Simulation summary

Compound, Space group, System, Theory, Remark, Result
FeCoNi2, Pmm2, biaxially strained by +0.8% in the (010) plane, PET-OMat-S (machine-learned potential), -, "energy relative to the unstrained cell 1.058 meV/atom; mean in-plane stress, positive in tension 1.846 GPa"
GeScSbTe4, I-4m2, uniaxially strained by +1.5% along [001], PW91, -, "energy relative to the unstrained cell 1.949 meV/atom; uniaxial stress, positive in tension 1.337 GPa"
InAlPSb, R3m, biaxially strained by +4.5% in the (0001) plane, GGA-PBE, -, "energy relative to the unstrained cell 32.60 meV/atom; mean in-plane stress, positive in tension 4.021 GPa"
1T-hafnium disulphide, -, sheared by +1.12% between the [1-100] and [11-20] axes, optB88-vdW, -, energy relative to the unstrained cell 0.513 meV/atom; shear stress 0.657 GPa
tetragonal BTO, -, biaxially strained by +1.5% in the (100) plane, DFT-LDA, -, "energy relative to the unstrained cell 4.849 meV/atom; mean in-plane stress, positive in tension 4.117 GPa"
Fe7CoNi6, P4/mmm, -1.2% uniaxial strain along [001], MEAM (force field), -, "energy relative to the unstrained cell 1.119 meV/atom; uniaxial stress, positive in tension -2.530 GPa"
Cs2HgGeBr6, P4/mmm, biaxially strained by -2% in the (001) plane, SevenNet-l3i5 (machine-learned potential), -, "energy relative to the unstrained cell 4.331 meV/atom; mean in-plane stress, positive in tension -0.985 GPa"
Co11Pd3, P3m1, biaxially strained by -2.4% in the (0001) plane, GGA-PBEsol, doubtful, energy relative to the unstrained cell 21.31 meV/atom
AuSn8Sb, C222, biaxially strained by +0.75% in the (001) plane, PET-OMAD-S (machine-learned potential), -, "energy relative to the unstrained cell 0.514 meV/atom; mean in-plane stress, positive in tension 0.408 GPa"
ordered NiGe0.125Si0.875, Pm, biaxially strained by +3% in the (100) plane, SevenNet-0 (machine-learned potential), -, "energy relative to the unstrained cell 7.171 meV/atom; mean in-plane stress, positive in tension 3.116 GPa"
zinc-blende BP, F-43m, -3% uniaxial strain along [110], r2SCAN meta-GGA, -, "energy relative to the unstrained cell 14.09 meV/atom; uniaxial stress, positive in tension -13.05 GPa"
rutile MgF2, P42/mnm, "+1% biaxial strain in the (001) plane, other dimensions held", PET-MAD-S 1.6+D3(BJ) (machine-learned potential), -, "energy relative to the unstrained cell 1.633 meV/atom; mean in-plane stress, positive in tension 2.373 GPa"